| crystal | space group | case | functional | remark | ionisation energy [eV] | lab value |
|---|---|---|---|---|---|---|
| KNb$_3$O$_8$ | Cmcm | (100)-oriented surface, KNb$_3$O$_8$-terminated, with KNb$_3$O$_8$ beneath, from the bulk band edges | r²SCAN | - | 6.8 | - |
| BeO | P6$_3$/m | (10$\bar{1}$0)-oriented surface, BeO-terminated, with Be beneath, from the bulk band edges | HSE | - | 8.5 | - |
| MgNH | P6/m | (10$\bar{1}$0)-oriented surface, H-terminated, with MgN beneath, from the bulk band edges | r²SCAN | - | 4.6 | - |
| BaSrTa$_2$O$_7$ | Immm | (011)-oriented surface, terminated by a half-occupied layer of Sr, with 2 O beneath, from the bulk band edges | r²SCAN | - | 6.0 | - |
| TbRhO$_3$ | Pnma | (001)-oriented surface, terminated by 2 O, with O beneath, from the bulk band edges | r²SCAN | 4f levels left out | 4.9 | - |
| orthorhombic Y$_2$W$_3$O$_{12}$ | - | (010)-oriented surface, terminated by 2 O, with 2 O, W and 2 W beneath, from the bulk band edges | HSE | - | 10.8 | - |
| HgZnSe$_2$ | Pna2$_1$ | (110)-oriented surface, ZnSe-terminated, with ZnSe beneath, from the bulk band edges | HSE | - | 6.0 | - |
| Ga4GeSb2Te | I-42m | (001) surface, ending in half a plane of Ga over GeTe, from the bulk band edges | r²SCAN+rVV10 | - | 4.6 | - |
| CaSe2O5 | Pbca | (001) surface, ending in O over O, from the bulk band edges | r²SCAN | - | 6.6 | - |
| GaIrS | Pmn21 | (011) surface, ending in half a plane of S over Ga, from the bulk band edges | r²SCAN | - | 5.2 | - |
| NaEu(C$_2$O$_4$)(SO$_3$)·3H$_2$O | P$\bar{1}$ | (01$\bar{1}$)-oriented surface, terminated by a half-occupied layer of H, with H beneath, from the bulk band edges | HSE | - | 7.1 | - |
| Pb$_9$O$_4$Br$_{10}$ | P4/n | (100)-oriented surface, Pb-terminated, with 2 Br beneath, from the bulk band edges | HSE | - | 6.4 | - |
| SiO$_2$ | Cc | (110)-oriented surface, O-terminated, with Si beneath, from the bulk band edges | HSE | - | 10.7 | SiO2 (amorphous): ionisation energy 9.4 eV |
| ZnBeSe$_2$ | Pna2$_1$ | (110)-oriented surface, Se-terminated, with Be beneath, from the bulk band edges | r²SCAN | - | 6.0 | - |
| KTe$_3$O$_6$F | R$\bar{3}$ | (0001)-oriented surface, K-terminated, with 3 O beneath, from the bulk band edges | r²SCAN | - | 5.0 | - |
| Ca$_2$SnSe$_3$ | Immm | (001)-oriented surface, terminated by a half-occupied layer of SnSe, with CaSe beneath, from the bulk band edges | HSE | - | 5.1 | - |